Calculated properties

Co<sub>2</sub>PtNi [Amm2] | PBEsol | total magnetic moment per atom: 1.20 Bohr magnetons per atom
SbH<sub>3</sub> [Ama2] | rev-vdW-DF2 | lattice constant c: 5.417 angstrom | ρ: 2.942 g/cm³ | average nearest-neighbor distance ⟨d<sub>NN</sub>⟩: 1.749 angstrom
Be<sub>2</sub>STe [Pmc2<sub>1</sub>] | PBEsol (remark: doubtful) | electron effective mass m*: 0.38 m0
Sr<sub>4</sub>Ti<sub>3</sub>O<sub>10</sub> [I4/mmm] | PBEsol | calculated lowest direct band-gap energy E<sub>dir</sub>: 2.146 eV